| Compound | Space group | System | Theory | Remark | Result |
|---|---|---|---|---|---|
| intermetallic Ir2InGa2 | P4/nmm, tetragonal | - | r²SCAN | - | net spin moment 0.00 μB/atom |
| TbCrTeO6 | P-31c, trigonal | (10-12)-oriented surface | r2SCAN+U | - | surface energy γ 1.33 J/m2 |
| Na2CaP4O12 | P4/nbm, tetragonal | (001)-oriented surface | r²SCAN | may be polar | surface energy γ 2.42 J/m2 |
| Ag2Mg2TeO6 | C2/m, monoclinic | - | r2SCAN with the gap of HSE06, with independent particles | - | optical constant k of the film at 365 nm 0.01; n_film(365 nm) 2.03 |
| CaGeN2 | I-42d, tetragonal | - | r²SCAN | - | calculated VBM–CBM gap 3.27 eV |
| La2MgGeO6 | R-3 | - | r²SCAN | - | lattice thermal conductivity κa at 300 K from r2SCAN BTE calculations 2.73 W/(m K); component of the lattice thermal conductivity tensor along b at 300 K (DFT-r2SCAN, BTE) 2.73 W/(m K); κL along c at 300 K (r2SCAN-BTE) 3.80 W/(m K); phonon MFP at 50% of cumulative κL at 300 K from the Boltzmann transport equation with r2SCAN 6.4 nm; average lattice thermal conductivity κL at 300 K without isotope scattering (Boltzmann transport equation, r2SCAN) 3.12 W/(m K); four-phonon scattering rate of heat-carrying phonons normalized to their total rate at 300 K (Boltzmann equation, r2SCAN functional) 16.7 % |
| PdCd | P4/mmm | - | r2SCAN+rVV10 | - | plasma frequency along the a axis 6.35 eV; plasma energy along the b direction 6.35 eV; plasma frequency along the c axis 8.69 eV; plasma frequency maximized over polarization directions 8.69 eV |
| hafnium selenide (HfSe) | P-6m2, hexagonal | (20-21)-oriented surface | r2SCAN+rVV10 | - | surface energy γ 1.87 J/m2 |
| Ho3GeSe2 | Immm, orthorhombic | - | linear response in r2SCAN | - | EPC constant λ 0.25 |
| calcium tin telluride (Ca3SnTe4) | P4/mmm, tetragonal | - | Boltzmann equation in r2SCAN | - | fractional contribution of intermode tunnelling to κph at T = 300 K from the phonon Boltzmann equation in r2SCAN 8.11 %; lattice thermal conductivity anisotropy ratio κ_max/κ_min at 300 K (BTE, r2SCAN) 2.05; lowest directional κL at 300 K (r2SCAN, phonon BTE) 1.29 W/(m K); r2SCAN BTE mode-averaged phonon linewidth normalized by frequency at 300 K 3.95 %; mean κ_lat at T = 300 K obtained by solving the phonon Boltzmann equation with r2SCAN force constants 2.20 W/(m K) |
| yttrium chromium boride (YCrB4) | Pbam, orthorhombic | - | GGA-PBEsol | - | largest atom-resolved magnetic moment 0.73 μ_B; μ0M 0.00 T; E(lowest non-FM order) − E(FM) -20 meV per magnetic atom |
| niobium vanadium silicide (Nb2V3Si4) | P2_1/c, monoclinic | (10-1)-oriented surface | r²SCAN | - | surface energy γ 2.26 J/m2 |
| Sc2SbTe | P63/mmc | gap: HSE06 | r2SCAN, with independent particles | - | layer thickness d (OD = 3, λ = 193 nm) 53 nm; n_film(193 nm) 1.73; optical constant k of the film at 193 nm 2.01 |
| indium vanadium oxide (In3VO6) | R-3, rhombohedral | start: r²SCAN+U | DFT (r2SCAN+U) | - | starting DFT+U (r2SCAN+U) gap for G0W0 0.29 eV |
| iron cobalt germanide (FeCo3Ge) | Cmcm, orthorhombic | - | r²SCAN | - | E_form -0.13 eV/atom |
| wurtzite ZnTe | - | - | r2SCAN+rVV10 | - | largest longitudinal-mode acousto-optic figure of merit 8.13 10⁻¹⁵ s³/kg; highest value of the Brillouin figure n⁷p²/(ρv) 56.1 10⁻⁹ m² s/kg; dn_avg/dP -2.31 10⁻³ per GPa; max. stress optical coefficient (SOC) 24.3 per TPa |
| Ba3Al10TiO20 | C2/m | - | r²SCAN | - | net spin moment 0.00 μB/atom |
| Ba2ZnTeO6 | Fm-3m, cubic | - | Boltzmann equation in r2SCAN | - | fractional contribution of intermode tunnelling to κph at T = 300 K from the phonon Boltzmann equation in r2SCAN 6.24 %; lattice thermal conductivity anisotropy ratio κ_max/κ_min at 300 K (BTE, r2SCAN) 1.00; lowest directional κL at 300 K (r2SCAN, phonon BTE) 4.45 W/(m K); r2SCAN BTE mode-averaged phonon linewidth normalized by frequency at 300 K 2.21 %; lattice thermal conductivity (κxx + κyy + κzz)/3 at 300 K in r2SCAN 4.45 W/(m K) |
| yttrium molybdenum carbide (YMoC2) | Pnma, orthorhombic | (101)-oriented surface | GGA-PBEsol | - | surface energy γ 1.78 J/m2 |
| Ba5OS4 | R-3m | temperature: 900, bands: hse06, carriers: electrons, doping: 19 | AMSET without the carriers' screening of phonons (r2SCAN's bands fitted to HSE06's, with spin-orbit coupling) | - | AMSET electron drift mobility at T = 900 K 4 cm²/(V s); AMSET electron mobility along the second-best axis at 900 K 4 cm²/(V s); ratio of POP to total scattering rate for electrons in the pristine crystal at T = 900 K 98 %; electron POP scattering rate at 900 K (undoped crystal) 861.5 per ps; electron mobility at n = 10¹⁹ cm⁻³ and 900 K (AMSET) 4 cm²/(V s); electrical conductivity at an electron concentration of 10¹⁹ cm⁻³ and 900 K (AMSET) 6 S/cm |
| Pb4SnTe5 | R-3m | - | r2SCAN, of the electrons alone, at long wavelengths | - | birefringence magnitude 0.007; refractive index n 5.180 |
| Mg3MnTe4 | P-4m2 | - | r2SCANh | - | E_form -1.01 eV/atom |
| PrNdSb4 | C2/m | - | DFT-LDA | 4f moments left out | net spin moment 0.00 μB/atom |
| Cu2CdSnTe2S2 | C2, monoclinic | temperature: 300 | HSE | - | maximum directional lattice thermal conductivity κ_lat at T = 300 K (BTE with HSE06 force constants) 4.09 W/(m K); directionally averaged lattice thermal conductivity κL of the isotopically pure crystal at 300 K from the HSE06 phonon BTE 3.98 W/(m K); four-phonon scattering fraction for heat-carrying phonons at 300 K (BTE, HSE06) 16.2 %; phonon mean free path at 50% cumulative lattice thermal conductivity at 300 K (BTE, HSE06) 122.1 nm; BTE-calculated a-axis lattice thermal conductivity κL at T = 300 K at the HSE06 level 3.95 W/(m K); lattice thermal conductivity along the b axis at 300 K from the Boltzmann transport equation with HSE06 4.09 W/(m K) |